DFT results

amorphous InGaZnO4 (cooled at 270 K/ps), O atom (bonded to 1 Ga and 3 Zn at 1.97 to 2.03 Å), defect-free, quenched sample 3
functional: HSE06 on r2SCAN geometries
remark: such values missed their lab check; a learned potential made the glass
C_Q(¹⁷O): -3.08 MHz